Relaxed structures from a DFT study of Si on Hf's site near the interface of monoclinic HfO2(001) on amorphous SiO2

They can include metastable forms and reference structures, such as a clean host or a free molecule. Learned potentials proposed many of the starting structures, and made any amorphous part.

A periodic cell (Hf49O178Si40), relaxed in HSE06:
267
Lattice="11.4649 0 0 0.1224 11.5557 0 0 0 26.6217" pbc="T T T"
O 10.503 1.842 0.107
O 0.524 4.097 0.054
O 2.876 8.666 0.056
O 7.943 8.854 0.1
O 3.459 11.347 0.089
O 1.18 6.75 0.207
O 6.165 4.171 0.313
O 2.781 2.323 0.507
O 9.634 5.314 0.526
O 0.59 9.322 0.505
O 7.462 0.285 0.609
O 5.462 7.049 0.726
Hf 5.695 11.428 0.677
Hf 3.554 6.81 0.931
Hf 9.999 9.034 0.969
Hf 0.787 2.258 1.227
Hf 7.761 4.506 1.258
Hf 9.125 0.812 1.406
Hf 4.732 3.215 1.393
Hf 2.409 10.117 1.531
Hf 0.129 5.607 1.584
Hf 6.823 8.006 1.669
O 1.202 0.341 1.776
O 8.322 2.707 1.825
O 3.638 4.936 1.762
O 5.869 9.753 1.881
O 10.632 7.373 2.007
O 5.475 1.47 2.36
O 10.127 10.712 2.389
O 0.914 3.803 2.546
O 7.749 6.187 2.469
O 3.282 8.384 2.515
O 10.833 1.772 2.747
O 8.617 8.686 2.717
O 6.31 4.034 2.833
O 1.683 6.294 2.803
O 3.86 10.983 2.776
O 3.537 2.869 3.214
O 10.335 5.141 3.239
O 8.142 0.576 3.277
O 1.248 9.762 3.254
O 5.872 7.589 3.47
Hf 0.224 0.023 3.645
Hf 7.16 2.316 3.699
Hf 2.631 4.648 3.691
Hf 9.493 6.989 3.713
Hf 4.834 9.366 3.727
Hf 3.978 1.078 4.019
Hf 1.761 7.953 4.101
Hf 8.662 10.32 4.089
Hf 10.878 3.385 4.177
Hf 6.321 5.709 4.188
O 1.949 0.79 4.422
O 8.877 3.056 4.523
O 4.336 5.374 4.505
O 6.653 10.039 4.466
O 11.219 7.59 4.569
O 5.862 1.332 5.024
O 10.54 10.582 5.03
O 1.335 3.66 5.11
O 8.239 5.948 5.129
O 3.601 8.288 5.065
O 11.173 1.491 5.338
O 6.634 3.789 5.389
O 2.067 6.112 5.371
O 8.947 8.41 5.383
O 4.383 10.732 5.352
O 3.604 2.081 5.891
O 1.362 8.993 5.931
O 8.278 11.342 5.9
O 10.524 4.393 5.989
O 5.988 6.617 6.035
Hf 1.61 1.752 6.288
Hf 10.858 8.641 6.338
Hf 6.289 10.994 6.291
Hf 8.513 4.094 6.351
Hf 3.924 6.371 6.396
Hf 9.903 0.453 6.68
Hf 5.32 2.793 6.717
Hf 3.126 9.655 6.697
Hf 0.852 5.109 6.804
Hf 7.691 7.384 6.804
O 8.983 2.265 7.139
O 6.753 9.179 7.136
O 2.14 11.46 7.083
O 4.491 4.578 7.198
O 11.319 6.878 7.244
O 4.164 8.073 7.507
O 10.88 10.317 7.619
O 6.214 1.097 7.653
O 1.627 3.337 7.728
O 8.609 5.72 7.812
O 2.497 5.83 7.928
O 4.783 10.578 7.94
O 0.082 1.304 7.951
O 7.063 3.667 8.006
O 9.375 8.218 8.048
O 8.789 0.102 8.471
O 4.245 2.442 8.523
O 2.036 9.296 8.582
O 11.22 4.774 8.688
O 6.586 7.044 8.691
Hf 7.898 1.902 8.889
Hf 5.553 8.812 8.877
Hf 1.047 11.164 8.87
Hf 3.311 4.271 8.983
Hf 10.279 6.538 9.046
Hf 4.683 0.647 9.27
Hf 9.319 9.891 9.301
Hf 0.16 2.907 9.37
Hf 7.087 5.235 9.449
O 2.706 0.204 9.71
O 7.368 9.488 9.732
Si 2.176 8.239 9.823
O 9.632 2.438 9.873
O 5.119 4.855 9.912
O 0.785 7.347 9.899
O 3.799 7.984 10.113
O 6.564 0.831 10.24
O 11.176 10.174 10.166
O 1.99 3.106 10.311
O 8.939 5.368 10.417
O 0.448 0.983 10.527
O 7.321 3.277 10.542
O 5.155 10.156 10.555
O 2.908 5.368 10.783
O 9.791 7.779 10.754
O 4.309 1.644 11.072
O 8.929 10.986 11.088
O 1.927 9.129 11.215
O 11.242 3.859 11.278
Hf 2.304 1.194 11.512
O 6.661 6.147 11.54
Hf 9.205 3.619 11.579
Hf 7.072 10.399 11.59
Hf 4.675 5.699 11.74
Hf 6.136 2.152 11.79
Hf 11.492 8.242 11.828
Hf 10.713 11.537 11.797
Hf 3.848 9.521 11.93
Hf 1.554 4.508 12.069
Hf 8.391 6.963 12.413
O 7.638 8.745 12.387
O 3.117 11.209 12.442
O 1.465 6.895 12.541
O 5.005 3.8 12.591
O 10.898 9.851 12.727
O 9.627 1.631 12.8
O 7.199 0.641 12.876
O 2.539 2.824 12.884
O 4.005 7.643 12.859
O 7.606 3.048 13.04
O 0.678 0.614 13.102
O 9.354 4.927 13.096
O 5.487 10.416 13.115
O 10.471 7.063 13.279
O 3.251 5.358 13.371
O 4.795 1.521 13.62
Si 8.239 1.682 13.646
Si 3.985 2.987 13.602
Si 2.715 6.874 13.556
O 0.483 4.794 13.697
Si 10.577 5.548 13.982
O 1.583 9.806 14.23
Si 5.176 11.531 14.254
O 8.033 6.877 14.384
Si 0.826 11.274 14.438
O 2.356 7.442 15.028
O 3.85 3.404 15.106
O 3.963 10.953 15.108
O 10.812 11.009 15.086
O 8.192 1.662 15.268
O 6.156 0.208 15.397
Si 1.61 8.797 15.514
O 8.975 9.073 15.533
O 1.56 0.421 15.641
O 10.363 5.302 15.57
Si 8.224 7.638 15.775
O 11.534 8.607 15.926
Si 10.358 9.739 16
Si 6.891 1.361 16.241
Si 2.901 11.12 16.292
O 5.995 2.712 16.442
O 6.773 7.865 16.421
Si 4.602 3.554 16.515
O 4.761 5.141 16.745
O 2.402 9.613 16.677
O 9.029 6.872 16.985
Si 10.237 5.809 17.095
O 3.399 0.336 17.55
O 10.228 10.267 17.503
O 3.553 2.981 17.584
O 0.15 6.517 17.563
O 4.573 7.693 17.645
O 7.207 0.763 17.706
Si 6.078 8.31 17.789
Si 4.202 6.131 17.91
O 6.301 9.896 17.89
O 2.625 5.979 18.119
O 9.997 4.659 18.25
Si 3.07 1.684 18.393
O 1.493 1.707 18.697
Si 7.032 11.07 18.727
Si 1.201 6.338 18.769
Si 10.066 10.562 19.067
O 4.995 5.636 19.225
O 6.653 7.681 19.179
O 10.743 0.358 19.42
O 8.471 10.672 19.371
O 1.319 7.692 19.621
O 3.958 1.687 19.72
Si 10.71 4.359 19.707
O 0.659 5.15 19.721
Si 0.38 1.449 19.849
O 10.754 9.373 19.925
O 5.963 11.381 19.892
O 11.011 2.811 20.011
Si 6.143 6.415 20.042
O 7.388 5.445 20.319
Si 0.731 8.895 20.494
O 1.831 10.095 20.453
Si 4.822 0.764 20.711
O 9.8 4.854 20.95
O 1.187 0.969 21.19
O 5.826 1.71 21.532
O 5.449 6.814 21.458
Si 8.327 5.011 21.559
Si 2.201 11.209 21.584
O 3.807 11.513 21.573
O 5.228 4.197 21.987
O 0.547 8.458 22.045
O 7.748 3.591 22.148
Si 6.248 3.002 22.38
Si 5.028 5.703 22.557
O 8.287 6.196 22.685
O 1.708 10.588 23.016
O 3.534 5.826 23.091
Si 0.733 9.319 23.4
O 5.993 5.859 23.842
O 6.065 2.487 23.911
O 10.763 9.812 23.928
Si 7.389 6.622 23.984
O 7.118 8.185 24.245
O 10.145 0.702 24.328
O 11.233 2.989 24.422
O 1.703 4.678 24.359
O 8.279 10.427 24.486
O 3.534 1.448 24.588
Si 3.211 5.183 24.551
O 1.313 8.396 24.587
O 10.705 5.504 24.758
Si 9.809 10.77 24.791
Si 4.808 2.448 24.903
O 4.143 3.905 24.923
Si 0.327 4.364 25.066
Si 11.1 1.615 25.21
O 8.144 6.043 25.298
Si 7.276 9.43 25.289
O 1.137 1.084 25.671
O 3.439 6.232 25.695
O 5.95 10.218 25.712
Si 9.682 6.222 25.774
Si 2.769 1.116 25.98
O 10.144 7.726 26.01
Si 1.376 8.226 26.185
O 5.209 1.85 26.373
O 9.977 10.766 26.406

A periodic cell (Hf49O178Si40, charge -1, net moment 1 μB), relaxed in HSE06:
267
Lattice="11.4649 0 0 0.1224 11.5557 0 0 0 26.6217" pbc="T T T"
O 0.529 4.081 0.049
O 10.509 1.826 0.105
O 2.873 8.644 0.07
O 7.943 8.838 0.097
O 3.464 11.328 0.083
O 1.165 6.736 0.185
O 6.177 4.157 0.303
O 2.785 2.304 0.502
O 9.643 5.299 0.515
O 0.59 9.313 0.502
O 7.464 0.263 0.609
O 5.443 7.036 0.745
Hf 5.695 11.413 0.697
Hf 3.536 6.789 0.96
Hf 10.001 9.019 0.973
Hf 0.793 2.239 1.228
Hf 7.772 4.487 1.255
Hf 9.128 0.794 1.409
Hf 4.749 3.199 1.397
Hf 2.417 10.104 1.541
Hf 0.137 5.591 1.583
Hf 6.824 7.984 1.671
O 1.211 0.325 1.769
O 8.33 2.688 1.812
O 3.646 4.905 1.755
O 5.88 9.736 1.883
O 10.633 7.354 1.989
O 5.486 1.449 2.352
O 10.136 10.693 2.384
O 0.924 3.785 2.54
O 7.754 6.17 2.453
O 3.298 8.373 2.535
O 10.839 1.75 2.738
O 8.623 8.67 2.71
O 6.318 4.014 2.822
O 1.714 6.285 2.769
O 3.878 10.971 2.765
O 3.561 2.856 3.221
O 10.348 5.125 3.228
O 8.151 0.558 3.274
O 1.261 9.749 3.251
O 5.89 7.578 3.474
Hf 0.233 0.008 3.651
Hf 7.163 2.296 3.702
Hf 2.641 4.632 3.692
Hf 9.502 6.976 3.711
Hf 4.851 9.354 3.738
Hf 3.988 1.06 4.032
Hf 1.782 7.936 4.114
Hf 8.674 10.302 4.097
Hf 10.884 3.363 4.174
Hf 6.325 5.691 4.19
O 1.958 0.782 4.407
O 8.882 3.034 4.502
O 4.34 5.372 4.49
O 11.236 7.582 4.54
O 6.666 10.025 4.46
O 5.873 1.319 5.022
O 10.556 10.568 5.028
O 1.346 3.642 5.098
O 8.243 5.934 5.102
O 3.638 8.263 5.104
O 11.182 1.472 5.332
O 2.073 6.101 5.346
O 4.392 10.716 5.344
O 6.638 3.774 5.378
O 8.973 8.397 5.364
O 3.614 2.048 5.903
O 1.382 8.971 5.909
O 8.291 11.32 5.903
O 10.524 4.362 5.963
O 5.988 6.602 6.032
Hf 1.618 1.729 6.294
Hf 8.514 4.067 6.342
Hf 10.877 8.623 6.335
Hf 6.297 10.962 6.307
Hf 3.927 6.369 6.404
Hf 9.912 0.431 6.692
Hf 5.331 2.774 6.733
Hf 3.153 9.63 6.729
Hf 0.847 5.081 6.79
Hf 7.7 7.374 6.792
O 8.992 2.243 7.128
O 6.778 9.162 7.119
O 2.14 11.431 7.056
O 4.487 4.563 7.165
O 11.302 6.844 7.196
O 4.155 8.032 7.619
O 10.882 10.292 7.624
O 6.229 1.062 7.652
O 1.638 3.31 7.715
O 8.613 5.678 7.754
O 0.091 1.285 7.948
O 2.482 5.805 7.89
O 4.788 10.545 7.923
O 7.067 3.636 7.992
O 9.378 8.205 8.04
O 8.822 0.085 8.494
O 4.297 2.454 8.545
O 1.947 9.267 8.502
O 11.222 4.751 8.648
O 6.7 7.042 8.668
Hf 7.92 1.886 8.898
Hf 1.063 11.155 8.867
Hf 3.334 4.272 8.977
Hf 10.222 6.503 9.026
Hf 5.621 8.776 8.96
Hf 4.713 0.608 9.273
Hf 9.355 9.859 9.331
Hf 0.181 2.905 9.37
Hf 7.108 5.216 9.439
O 2.703 0.254 9.645
Si 2.017 8.019 9.593
O 7.395 9.522 9.736
O 0.516 7.349 9.833
O 9.654 2.422 9.876
O 5.13 4.924 9.854
O 6.601 0.861 10.242
O 11.227 10.151 10.195
O 2.019 3.134 10.297
O 9.001 5.332 10.343
O 0.468 0.987 10.54
O 7.349 3.288 10.526
O 5.144 10.295 10.494
O 4.724 7.803 10.604
O 2.892 5.449 10.705
O 9.694 7.832 10.785
O 2.093 8.886 11.025
O 4.327 1.601 11.078
O 8.961 10.969 11.12
O 11.266 3.863 11.26
Hf 2.341 1.178 11.511
O 6.772 6.051 11.534
Hf 9.229 3.638 11.567
Hf 4.69 5.989 11.586
Hf 7.063 10.453 11.58
Hf 10.62 0.003 11.813
Hf 6.134 2.216 11.786
Hf 11.487 8.253 11.784
Hf 3.917 9.428 11.887
Hf 1.602 4.535 12.028
O 3.006 11.087 12.315
Hf 8.371 7.015 12.414
O 7.545 8.771 12.399
O 5.016 3.829 12.522
O 1.437 6.915 12.524
O 10.972 9.864 12.724
O 9.637 1.636 12.809
O 7.193 0.673 12.874
O 2.548 2.844 12.861
O 7.632 3.075 13.036
O 9.375 4.963 13.066
O 3.929 7.758 13.076
O 5.456 10.476 13.083
O 0.68 0.634 13.151
O 3.258 5.407 13.284
O 10.472 7.104 13.269
Si 4.006 3.069 13.547
O 4.773 1.562 13.62
Si 8.241 1.7 13.637
Si 2.653 6.88 13.589
O 0.502 4.818 13.66
Si 10.601 5.579 13.945
Si 5.027 0.019 14.231
O 1.548 9.791 14.275
O 8.036 6.904 14.397
Si 0.792 11.26 14.459
O 3.878 3.497 15.057
O 2.197 7.361 15.076
O 3.913 11.017 15.07
O 10.754 11.019 15.072
O 8.174 1.669 15.263
O 6.127 0.209 15.391
O 10.385 5.331 15.541
Si 1.566 8.774 15.547
O 8.934 9.099 15.586
O 1.494 0.375 15.709
Si 8.214 7.643 15.792
O 11.495 8.659 16.014
Si 10.316 9.781 16.029
Si 6.872 1.359 16.225
Si 2.881 11.092 16.288
O 5.972 2.704 16.444
Si 4.584 3.557 16.488
O 6.763 7.834 16.453
O 2.44 9.566 16.673
O 4.764 5.128 16.799
O 9.033 6.87 16.991
Si 10.249 5.816 17.069
O 3.501 2.944 17.508
O 10.185 10.357 17.517
O 3.383 0.295 17.559
O 0.156 6.523 17.556
O 7.197 0.759 17.692
O 4.561 7.688 17.671
Si 6.065 8.306 17.805
Si 4.194 6.127 17.94
O 6.294 9.892 17.89
O 2.617 5.971 18.144
O 10.01 4.662 18.228
Si 3.048 1.665 18.36
O 1.474 1.683 18.692
Si 7.014 11.077 18.719
Si 1.193 6.356 18.771
Si 10.035 10.593 19.088
O 6.635 7.697 19.209
O 4.968 5.652 19.273
O 8.441 10.687 19.399
O 10.708 0.38 19.48
O 1.314 7.721 19.607
O 3.943 1.712 19.686
Si 10.703 4.377 19.695
O 0.64 5.187 19.738
Si 0.37 1.462 19.859
O 10.736 9.386 19.915
O 5.934 11.394 19.873
O 11.021 2.835 20.006
Si 6.128 6.431 20.069
O 7.371 5.452 20.325
O 1.807 10.126 20.445
Si 0.717 8.917 20.484
Si 4.8 0.789 20.684
O 9.782 4.859 20.935
O 1.179 0.997 21.204
O 5.809 1.733 21.504
O 5.454 6.83 21.494
Si 8.315 5.013 21.557
Si 2.188 11.231 21.582
O 3.792 11.54 21.555
O 5.219 4.208 21.996
O 0.547 8.471 22.035
O 7.738 3.592 22.143
Si 6.236 3.006 22.374
Si 5.026 5.71 22.581
O 8.282 6.194 22.686
O 1.708 10.595 23.011
O 3.533 5.836 23.113
Si 0.736 9.323 23.397
O 6.059 2.47 23.897
O 5.998 5.847 23.861
O 10.762 9.807 23.92
Si 7.392 6.618 23.992
O 7.114 8.18 24.246
O 10.143 0.692 24.326
O 11.235 2.975 24.418
O 1.705 4.66 24.355
O 8.278 10.415 24.484
O 3.537 1.433 24.585
Si 3.209 5.17 24.566
O 1.323 8.404 24.583
O 10.709 5.491 24.75
Si 9.807 10.76 24.791
Si 4.81 2.432 24.902
O 4.147 3.891 24.912
Si 0.329 4.349 25.065
Si 11.103 1.6 25.209
O 8.153 6.036 25.296
Si 7.274 9.422 25.295
O 1.141 1.064 25.658
O 3.434 6.207 25.718
O 5.948 10.209 25.714
Si 9.692 6.215 25.772
Si 2.772 1.097 25.979
O 10.146 7.721 25.994
Si 1.374 8.217 26.184
O 5.216 1.837 26.368
O 9.979 10.752 26.402

A periodic cell (Hf49O178Si40, charge -2), relaxed in HSE06:
267
Lattice="11.4649 0 0 0.1224 11.5557 0 0 0 26.6217" pbc="T T T"
O 0.526 4.078 0.044
O 10.512 1.82 0.1
O 2.866 8.64 0.056
O 7.943 8.835 0.096
O 3.467 11.326 0.073
O 1.153 6.731 0.169
O 6.187 4.157 0.296
O 2.779 2.304 0.486
O 9.644 5.297 0.509
O 0.586 9.312 0.492
O 7.462 0.265 0.597
O 5.439 7.048 0.73
Hf 5.694 11.413 0.712
Hf 3.535 6.791 0.964
Hf 9.999 9.017 0.977
Hf 0.792 2.237 1.228
Hf 7.777 4.482 1.257
Hf 9.125 0.789 1.409
Hf 4.758 3.198 1.398
Hf 2.419 10.101 1.535
Hf 0.138 5.59 1.584
O 3.659 4.904 1.745
Hf 6.822 7.978 1.677
O 1.215 0.325 1.757
O 8.339 2.684 1.806
O 5.895 9.739 1.888
O 10.634 7.353 1.982
O 5.489 1.442 2.34
O 7.753 6.166 2.448
O 10.135 10.688 2.371
O 0.929 3.783 2.533
O 3.301 8.375 2.517
O 10.841 1.746 2.732
O 1.727 6.283 2.747
O 8.623 8.663 2.71
O 6.323 4.002 2.817
O 3.885 10.968 2.753
O 3.564 2.851 3.206
O 10.353 5.124 3.222
O 1.26 9.749 3.232
O 8.146 0.55 3.264
O 5.88 7.569 3.463
Hf 0.238 0.008 3.649
Hf 7.172 2.294 3.711
Hf 2.647 4.631 3.689
Hf 9.507 6.976 3.721
Hf 4.849 9.353 3.745
Hf 3.992 1.058 4.035
Hf 1.782 7.937 4.109
Hf 8.669 10.297 4.105
Hf 10.89 3.361 4.178
Hf 6.34 5.686 4.194
O 1.963 0.777 4.397
O 8.891 3.027 4.499
O 4.352 5.355 4.483
O 11.238 7.579 4.534
O 6.665 10.001 4.474
O 5.877 1.322 5.011
O 10.554 10.575 5.008
O 1.355 3.646 5.086
O 8.26 5.928 5.094
O 3.627 8.268 5.079
O 11.19 1.473 5.321
O 2.08 6.103 5.324
O 4.397 10.72 5.343
O 6.655 3.773 5.374
O 8.978 8.397 5.368
O 3.62 2.062 5.886
O 1.378 8.987 5.883
O 8.287 11.322 5.892
O 10.536 4.357 5.961
O 6.007 6.602 6.015
Hf 1.622 1.731 6.295
Hf 10.885 8.624 6.343
Hf 6.294 10.937 6.332
Hf 8.525 4.072 6.352
Hf 3.941 6.361 6.391
Hf 9.913 0.433 6.686
Hf 5.341 2.767 6.734
Hf 3.139 9.632 6.746
Hf 0.867 5.079 6.793
Hf 7.699 7.378 6.82
O 9.005 2.246 7.129
O 2.157 11.457 7.054
O 4.539 4.568 7.17
O 11.326 6.845 7.186
O 6.793 9.163 7.156
O 4.2 8.033 7.544
O 6.23 1.053 7.645
O 10.87 10.302 7.596
O 1.651 3.299 7.706
O 8.623 5.679 7.753
O 0.087 1.288 7.939
O 2.515 5.775 7.858
O 4.777 10.535 7.93
O 7.088 3.625 7.993
O 9.395 8.198 8.043
O 8.799 0.078 8.47
O 4.3 2.447 8.531
O 1.913 9.313 8.478
O 11.263 4.757 8.646
O 6.682 7.022 8.671
Hf 7.93 1.881 8.904
Hf 1.06 11.15 8.869
Hf 3.373 4.271 8.98
Hf 10.308 6.536 9.049
Hf 5.549 8.724 9.023
Hf 4.712 0.594 9.28
Hf 9.307 9.86 9.324
Hf 0.201 2.902 9.369
Hf 7.172 5.212 9.44
O 2.703 0.252 9.668
Si 2.178 8.081 9.65
O 0.562 7.405 9.831
O 7.355 9.489 9.755
O 9.675 2.407 9.883
O 5.192 4.897 9.865
O 6.595 0.861 10.23
O 11.159 10.199 10.161
O 2.036 3.145 10.285
O 9.073 5.315 10.322
O 0.477 0.999 10.541
O 7.384 3.275 10.525
O 5.111 10.306 10.495
O 2.98 5.414 10.714
O 4.981 7.787 10.833
O 9.701 7.832 10.782
O 4.333 1.635 11.072
O 1.941 9.086 11.101
O 8.915 10.987 11.101
O 11.297 3.866 11.267
Hf 2.342 1.194 11.516
Hf 9.256 3.644 11.571
Hf 4.779 5.936 11.597
O 6.88 5.967 11.554
Hf 7.04 10.411 11.596
Hf 10.587 0.013 11.781
Hf 6.15 2.211 11.775
Hf 11.509 8.285 11.753
Hf 3.83 9.453 11.87
Hf 1.631 4.571 12.011
O 1.457 6.893 12.448
Hf 8.423 7.015 12.426
O 7.616 8.773 12.44
O 3.085 11.178 12.405
O 5.046 3.819 12.552
O 10.913 9.886 12.705
O 9.636 1.642 12.813
O 7.189 0.678 12.868
O 2.562 2.872 12.856
O 7.64 3.084 13.039
O 0.66 0.624 13.131
O 9.428 4.956 13.08
O 5.468 10.454 13.085
O 3.812 7.944 13.198
O 3.325 5.487 13.274
O 10.51 7.111 13.285
Si 4.02 3.05 13.546
O 4.771 1.549 13.635
Si 8.236 1.703 13.631
Si 2.629 6.92 13.574
O 0.562 4.836 13.678
Si 10.653 5.588 13.951
Si 5.126 11.547 14.218
O 1.488 9.765 14.259
O 8.059 6.89 14.414
Si 0.753 11.243 14.429
O 3.873 3.511 15.048
O 2.068 7.311 15.063
O 3.907 10.984 15.082
O 10.716 11.027 15.063
O 8.157 1.661 15.261
O 6.108 0.187 15.385
Si 1.503 8.748 15.53
O 10.42 5.337 15.551
O 8.886 9.117 15.629
O 1.468 0.343 15.686
Si 8.21 7.635 15.803
O 11.439 8.669 16.032
Si 10.277 9.805 16.032
Si 6.854 1.337 16.21
Si 2.847 11.053 16.268
O 5.95 2.679 16.449
Si 4.565 3.534 16.482
O 6.752 7.794 16.466
O 2.401 9.528 16.649
O 4.756 5.097 16.828
O 9.037 6.869 17.003
Si 10.259 5.823 17.07
O 3.468 2.906 17.481
O 10.171 10.409 17.516
O 3.329 0.251 17.559
O 0.154 6.54 17.58
O 7.186 0.741 17.684
O 4.547 7.67 17.679
Si 6.051 8.289 17.805
O 6.28 9.875 17.886
Si 4.185 6.109 17.952
O 10.019 4.665 18.231
O 2.61 5.95 18.162
Si 3.015 1.631 18.339
O 1.445 1.668 18.691
Si 7.001 11.064 18.71
Si 1.192 6.36 18.786
Si 10.019 10.599 19.089
O 6.62 7.696 19.217
O 4.955 5.648 19.295
O 8.424 10.673 19.403
O 10.678 0.383 19.523
O 1.33 7.726 19.618
O 3.92 1.69 19.662
Si 10.7 4.384 19.701
O 0.633 5.198 19.76
Si 0.354 1.463 19.87
O 10.733 9.381 19.894
O 5.921 11.384 19.867
O 11.018 2.843 20.018
Si 6.118 6.431 20.078
O 7.362 5.452 20.327
O 1.795 10.14 20.441
Si 0.713 8.925 20.477
Si 4.787 0.787 20.667
O 9.772 4.862 20.939
O 1.175 1.007 21.213
O 5.793 1.745 21.474
O 5.453 6.835 21.506
Si 8.305 5.013 21.559
Si 2.182 11.238 21.584
O 3.786 11.543 21.555
O 5.212 4.214 21.997
O 0.536 8.48 22.027
O 7.728 3.589 22.139
Si 6.223 3.005 22.365
Si 5.02 5.713 22.589
O 8.271 6.194 22.686
O 1.704 10.596 23.009
O 3.526 5.841 23.115
Si 0.726 9.325 23.394
O 6.049 2.454 23.881
O 5.993 5.845 23.868
O 10.752 9.812 23.908
Si 7.386 6.62 23.997
O 7.106 8.18 24.248
O 10.134 0.692 24.321
O 1.7 4.652 24.347
O 11.231 2.97 24.415
O 8.27 10.412 24.48
O 3.533 1.429 24.577
Si 3.202 5.167 24.566
O 1.314 8.404 24.574
O 10.705 5.487 24.743
Si 9.798 10.759 24.788
Si 4.805 2.426 24.897
O 4.148 3.888 24.891
Si 0.324 4.345 25.063
Si 11.102 1.594 25.206
O 8.154 6.034 25.293
Si 7.268 9.423 25.302
O 1.139 1.049 25.638
O 3.427 6.198 25.719
O 5.942 10.208 25.718
Si 9.694 6.215 25.769
Si 2.767 1.092 25.972
O 10.143 7.723 25.983
Si 1.366 8.214 26.178
O 5.216 1.84 26.361
O 9.976 10.748 26.394
